1. gaseous Ru(dmbd)(CO), name: carbonyl(2,3-dimethylbutadiene)ruthenium: ωB97X-D3(BJ) zero-point energy EZP 4.162 eV
2. threefold-coordinated C atom (Si_3≡C•) near the interface of SiO₂ on polar 4H-SiC faces, 0.8 Å into the 4H-SiC from interface 2, the C face, (000-1), of 4H-SiC against SiO2, total charge +1, reaction: among the atoms of C-H + H on an anion, a step that breaks C-H and C-H and forms H-H: HSE06 + transition-state theory with a kT/h prefactor (remark: one path at one site in one model; a more direct path may be much lower; a higher saddle may be missing; this method missed its lab check) log10 of the zero-point-energy-corrected forward reaction frequency in Hz (s⁻¹) at 125 °C -23.4, log10 of the zero-point-energy-corrected forward reaction frequency in Hz (s⁻¹) at 400 °C -8.3, log10 of the ZPE-corrected reverse rate constant in s⁻¹ at 125 °C 0.2, log10 of the ZPE-corrected reverse rate constant in s⁻¹ at 400 °C 5.6
3. conversion of the ring species cyclo[CCHCHCHCHCH]* to cyclo[CCHCHCCHCH]* with release of H* onto W(110): optB88-vdW//rev-vdW-DF2 (remark: not checked against measurements) ΔE_rxn (species adsorbed separately) 0.03 eV
4. wurtzite Al₀.₆₇Sc₀.₃₃N doped with Zn on 12.5% of cation sites and charge-compensated by vacancies on 4.17% of the N sites, σ = 0, Al₂₆Sc₁₆Zn₆N₄₆ SQS (one configuration), homogeneous P reversal, wurtzite → h-BN-like → inverted wurtzite: HSE06 on r2SCAN+rVV10 geometries (remark: not checked against measurements) barrier height for polarization switching 49.2 meV per formula unit
5. gallium phosphide (F4̄3m), intrinsic stacking fault (ISF) on (111), in-plane biaxial strain of −2% (negative = compressive): r²SCAN dilatation normal to the fault plane 0.024 Å, change in electron potential energy across the fault in the direction of the cation face -0.018 eV
6. Si(110)/SiO₂/HfO₂ stack, mean line of the regular Si atoms inside the amorphous SiO2 on the channel's lower face in a stack: HSE06 ΔSCF (remark: one small model of the interface; the frozen core made Si's shifts 12% too large in test molecules; includes this model's interface dipole) Si 2p binding energy shift relative to the average inside the Si layer 3.28 eV
7. amorphous Hf₂Si₂O₅N₂ network, reaction Hf-N + H2O → Hf-OH + H-N of one molecule with one Hf-N bond, at one 2.08 Å bond picked for a low transition state and for a low product, with the attacked Hf bonded to 3 N and 2 O, and the leaving N to 1 Si and 2 Hf at angles of 97° and 117° to the bond: rev-vdW-DF2 on r2SCAN+rVV10 geometries (remark: the same calculation in r2SCAN+rVV10 missed its lab check on reaction energies; a learned potential made the glass; other bonds change too; the search is unsure in glasses with a metal; the attacked bond doesn't fully break) ΔE_rxn (vs. free molecule + empty glass, negative = favourable) -1.56 eV
8. TiN(111)/Hf₀.₅Zr₀.₅O₂ (orthorhombic)/TiN(111) + 5.6 O/nm², Zr atom (bonded to 1 H at 1.91 Å and 7 O at 2.11 to 2.44 Å; bonded to the added H; 2.8 Å into the orthorhombic Hf0.5Zr0.5O2 from the electrode's outer plane that the polarization points away from) at interstitial H (2.2 Å into the orthorhombic Hf0.5Zr0.5O2 from the electrode's outer plane that the polarization points away from) in a stack: LAK ΔSCF on r2SCAN geometries (remark: atoms' shifts narrowly missed their lab check; one small model of the interface; the oxide has a head-to-head domain wall; a final state screened by an electron from the metal, up to 1 eV under the poorly screened one; the oxide's binding energies are probably too high) Zr 3d core-level shift relative to the free ZrF₄ molecule (solid BE from EF, molecular BE from E_vac) -9.07 eV
9. OH-terminated amorphous Ta₂O₅ (4.7 OH nm⁻²), reaction C5H13O3Si* + H* → C5H14O3Si at a full inhibitor layer of trimethoxy(propyl)silane (bound by Si(nPr)(OMe)3 + H* → SiC5H13O2* + CH4O; 1.6 per nm²), 1.27 nm² supercell: r2SCAN+rVV10 (remark: this method missed its lab check on layers' densities and losses; a higher saddle may lie on the way; one patch of a glass that a learned potential made; other bonds change too; the slab has a lower form) activation energy 1.41 eV
10. amorphous In-Ga-Zn oxide (In:Ga:Zn = 3:1:2), In atom (bonded to 5 O at 2.08 to 2.16 Å), defect-free, quenched sample 7: r2SCAN with semicore states (remark: such values missed their lab check, which had only other elements; a learned potential made the glass) ¹¹⁵In quadrupolar coupling constant C_Q 223 MHz
11. pseudomorphic Pd/W(110): rev-vdW-DF2 (remark: the same calculation in r2SCAN+rVV10 missed its lab check on wetting) ΔE per atom for adding monolayer 1 from unstrained bulk metal (< 0 for wetting) -0.90 eV, differential formation energy per atom of monolayer 2 (reference: unstrained bulk metal) 0.01 eV, differential formation energy per atom of monolayer 3 (reference: unstrained bulk metal) 0.14 eV, energy per unit area to cover the bare substrate with one monolayer taken from the bulk metal -2.03 J m⁻², cohesive energy per atom of the first monolayer on the substrate, including film–substrate bonding, vs. free atoms (positive = bound) 4.92 eV, energy of the substrate-capped first monolayer relative to the uncapped overlayer, per film atom 1.24 eV
12. bare, unpassivated (110) NiAl, O atom (bonded to 2 Al and Ni of the surface) of reacted CO2 (split into O (on Al and Ni) and CO (on Ni)), θ = 1.08 nm⁻²: r2SCAN ΔSCF on r2SCAN+rVV10 geometries (remark: not checked against measurements; other products may be lower) O 1s binding energy plus the adsorbate-free surface's work function minus the 1s binding energy of O bonded to C in gaseous CO₂ -6.87 eV, initial-state contribution to the O 1s core-level shift relative to O bonded to C in gas-phase CO₂, with the work function of the adsorbate-free surface added -1.95 eV, final-state relaxation contribution to the O 1s chemical shift from oxygen bonded to carbon in the free CO₂ molecule, vacuum-referenced by adding the adsorbate-free surface's work function -4.92 eV
13. wurtzite-type Ga₀.₇₅Sc₀.₂₅N with indium substituted on 4.17% of the cation sites, 0 GPa, Ga₃₄Sc₁₂In₂N₄₈ quasirandom supercell, single configuration, one polar domain: HSE (remark: not checked against measurements) elastic modulus C11 301 GPa, elastic modulus C12 137 GPa, elastic modulus C13 117 GPa, elastic modulus C33 268 GPa, elastic modulus C44 83 GPa
14. monoclinic zirconia (P2₁/c), Asᵢ center, chemical potentials referenced to the elemental phases: rev-vdW-DF2 with HSE06 band edges (remark: a lower state may be missing; not checked against measurements) defect formation energy E^f for a mid-gap Fermi level 3.85 eV, favored charge state for the Fermi level at the gap center 3 e
15. scandium monosilicide(111) slab (Cmcm), outer planes as cut: Si/Si/Sc/Sc at depths of 0.0/1.7/1.9/2.5 Å, axes: 4.0 × 9.9 × 3.7 Å: r2SCAN+rVV10//rev-vdW-DF2 (remark: not checked against measurements) surface energy (at mid-range chemical potentials) 2.5 J m⁻²
16. pristine β-Ga₂O₃(010), reaction Ga* + CF3COOH(g) → Ga(CF3COO)* + H* (on O) at a top Ga atom (originally bonded to 3 O), 1.37 nm² surface cell: RPBE//r2SCAN+rVV10 (remark: not checked against measurements; the surface is metastable, as it has a lower form) ligand uptake energy (negative = exothermic) -2.20 eV
17. gas-phase reaction Al(C2H5)F2 → Al(CH2)F2 + CH3: a collision-limit estimate on ωB97M(2)//PBE0-D3(BJ) with Lindemann falloff (remark: not checked against measurements) log₁₀ kub (s⁻¹), upper bound at T = 300 °C and p(N₂) = 100 Pa -13.7
18. the aqueous reaction H4O6Si4 (SMILES O1[SiH]2O[SiH]3O[SiH]1O[SiH](O2)O3) + H3PO4 → H7O10PSi4 (SMILES O=P(O)(O)O[SiH]1O[SiH]2O[SiH](O)O[SiH](O2)O1), undissociated molecules at 1 mol/L in pure water, no explicit solvent: DLPNO-CCSD(T)/CBS//B3LYP-D4 plus ωB97M-V/SMD solvation (remark: checked against only a few measurements) ΔG at 25 °C -54.2 kJ mol⁻¹
19. the Al vacancy on Al/Pt-terminated fluorite PtAl2(110), ideal cut: PBEsol + transition-state theory with r2SCAN vibrations (remark: the same calculation in r2SCAN missed its lab check on pure metals' adatoms; this ideal face wouldn't be stable in equilibrium) log10 of the defect diffusivity perpendicular to [1̄10] in cm²/s at 300 °C -8.3, log10 of the surface mass-transport diffusivity δD (cm³/s) at 100 °C across [1̄10], stoichiometric crystal -34.8, log10 of the surface mass-transport diffusivity δD (cm³/s) at 300 °C across [1̄10], stoichiometric crystal -25.9, log10 of the surface mass-transport diffusivity δD (cm³/s) at 400 °C across [1̄10], stoichiometric crystal -23.4
20. reaction Rh(MeCp)(chd)* + H* → Rh(chd)* + MeCpH* on Rh(111), MeCpH: 1-methylcyclopentadiene, chd: 1,3-cyclohexadiene: harmonic transition-state theory on r2SCAN+rVV10//rev-vdW-DF2 (remark: the same calculation in rev-vdW-DF2 missed its lab check on barriers; the saddle is only one stage's, and another may be higher; DFT didn't follow the whole path; the saddle is mainly another motion than the bond's breaking; the slab's lower magnetic state isn't used) common logarithm of the rate constant of the forward reaction in s⁻¹ per site, at 200 °C and unit coverages 1.0, common logarithm of the rate constant of the forward reaction in s⁻¹ per site, at 300 °C and unit coverages 3.0, common logarithm of the rate constant of the forward reaction in s⁻¹ per site, at 400 °C and unit coverages 4.3, log10 of the backward rate constant in site⁻¹ s⁻¹ at 300 °C and unit coverages -9.5
21. Hf₀.₅Zr₀.₅O₂:Pb (Pca2₁, 3.12% cation-site substitution, 1.56% of O sites vacant for charge balance), σ = 0, Zr₁₆Hf₁₅PbO₆₃ SQS (one configuration), homogeneous P reversal through P4_2/nmc: LDA (remark: the same calculation in r2SCAN+rVV10 missed its lab check; real films switch at far lower fields) intrinsic coercive field for forward switching, from the steepest slope of the energy path 11.7 MV/cm, Ec,int from the path's maximum slope, backward direction 6.5 MV/cm
22. hydrogenated amorphous silicon carbonitride (a-SiCN:H, 21 at.% H, Si₄₆N₃₂C₂₆H₂₈ cell), reaction Si-H + NH3 → Si-NH2 + H2 of one molecule with one Si-H bond, for a representative 1.49 Å bond between the Si under attack (bound to 1 H, 1 N, 2 C) and the leaving-group H (bound to 1 Si): transition-state theory on r2SCAN+rVV10 (remark: not checked against measurements; the glass is a bond-switching model; other bonds change too; this glass's gap and easiest reactions may be those of defects; the highest of 2 saddles; a higher saddle may lie on the way; no tunnelling or back reaction) lg k at 400 °C (rate constant k in s⁻¹, reactant molecule already beside the bond) 1.8, log₁₀ of the pseudo-first-order rate constant per bond in s⁻¹, in equilibrium with gas at 1 bar and 400 °C -8.5, lg k at 900 °C (rate constant k in s⁻¹, reactant molecule already beside the bond) 6.5, log₁₀ of the pseudo-first-order rate constant per bond in s⁻¹, in equilibrium with gas at 1 bar and 900 °C -2.7
23. gas-phase DEA reaction GaHBr₂ + e⁻ → GaHBr + Br⁻: B2GP-PLYP-D3(BJ)//ωB97X-D3(BJ) (remark: not checked against measurements) thermochemical threshold at 0 K 0.49 eV
24. gas-phase DEA reaction TaF₃(NH₂) + e⁻ → TaF₂(NH₂) + F⁻: r2SCAN-D4//ωB97X-D3(BJ) (remark: not checked against measurements) thermochemical threshold at 0 K 2.74 eV